Calculated properties

CdZnTe2 (space group P3m1) | MS2 (remark: doubtful: it includes the strain energy of another functional's geometry) | formation energy from the elements -0.37 eV per atom
NbPbSi₂C₂Sn₂ (space group Pm), 1:1 superlattice | DFT-PBEsol | average DOS within approximately ±0.4 eV of the Fermi level 0.326 states/eV per atom
VAsBr, sheet, two layers, turned 180°, As over V | PBE+D3(BJ) | net magnetic moment μ 0.25 Bohr magnetons per atom
VSnSe₂S₂ (space group P2/m), 2:2 superlattice | PBE+D3(BJ) | V/N 20.9 Å3/atom